kesterite CZTSe, Ag_Sn center, on 1 of 4 sublattice sites | DFT-r2SCAN | lattice constant a 5.691 Å | lattice constant c 11.30 Å | mean distance from the doped site to its 4 nearest neighbours 2.569 Å | change in volume per atom -0.979 %